alpha-BeO, As on the O site, charge -1, no free-carrier scattering, averaged over directions
functional: PBEsol (partly with r2SCAN force constants) + T-matrix and Boltzmann transport
remark: the same calculation in r2SCAN missed its lab check on dopants that give free carriers; the defect's scattering is probably a little low; the change in the bonds probably reaches beyond the atoms calculated
threshold defect concentration (lowering the lattice thermal conductivity at 300 K by 10%): 4.5e+18 cm⁻³
threshold defect concentration (lowering the lattice thermal conductivity at 300 K by 50%): 5.4e+19 cm⁻³

HfAl3 (space group #139), O on the Al site, the 2b Al site, D022 structure
functional: PBEsol + defect scattering theory
remark: not checked against measurements
residual resistivity in the dilute limit (averaged over directions): 46.7 μΩ cm per at.%